Computed values

formula, case, method, remark, result
tetragonal ZrO2, "Mo at an interstitial site, in the growth that favours it most, with chemical potentials relative to the elements of 0 eV for Mo", r2SCAN with HSE06 band edges, a lower state may be missing; not checked against measurements, defect formation energy at the valence band maximum (q = +2) -3.45 eV
wurtzite GaN, "Mg at an interstitial site, in the growth that favours it most, with chemical potentials relative to the elements of -0.67 eV for Mg", r2SCAN with HSE06 band edges, a lower state may be missing; not checked against measurements, defect formation energy at the valence band maximum (q = +2) -0.28 eV; defect formation energy at mid-gap 2.93 eV